{"compound": "C2Ge2Si3Sn", "space_group": "P3m1", "method": "PET-OMAD-S (machine-learned potential)", "volume [Å³/atom]": 17}
{"compound": "MgCuO2", "space_group": "P-6m2", "method": "r2SCAN meta-GGA", "volume [Å³/atom]": 11}
{"compound": "Mo3NbS5Se3", "space_group": "P3m1", "method": "optB88-vdW", "volume [Å³/atom]": 20}
{"compound": "KLaO6Zr2", "space_group": "Pmm2", "system": "at p = 6 GPa", "method": "DFT (PBE)", "volume [Å³/atom]": 14}